Calculated properties

Sn₂GeMgSe₄ [Pm]
functional: rVV10
formation energy: -0.6 eV/atom

Ca₂PbI₆ [P3̄1m]
functional: DFT (LDA)
formation energy: -1.7 eV/atom

CsRbRhCl₄Br₂ [I4̄m2]
functional: DFT (LDA)
remark: doubtful: it includes the strain energy of another functional's geometry
formation energy: -1.4 eV/atom

Mg₂Fe₃In [R3̄m]
functional: DFT (LDA)
formation energy: 0.1 eV/atom

In₂BiSe [Imma]
functional: PET-OMat-S (machine-learned potential)
formation energy: -0.2 eV/atom

Ca₅MnSe₆ [C2/m]
functional: DFT-HSE06
formation energy: -2.0 eV/atom

W₃MoMn₈ [P3m1]
functional: OFR2
formation energy: -0.1 eV/atom

TaMoFe₄ [P3̄m1]
functional: DFT-PBEsol
remark: doubtful
formation energy: -0.2 eV/atom

PtNi3Al4 [Im-3m]
functional: DFT-PBEsol
formation energy: -0.7 eV/atom

Zr₂Ti₂Fe₂As₃ [P1]
functional: DFT-HSE06
remark: doubtful: it includes the strain energy of another functional's geometry
formation energy: -0.5 eV/atom

Rh₂CoAl₂ [I4/mmm]
functional: DFT-r2SCAN
formation energy: -0.5 eV/atom

MnFeCo₄Ga₂ [R3m], R3m order with 75% unlike pairs
functional: DFT-PBEsol
formation energy: -0.2 eV/atom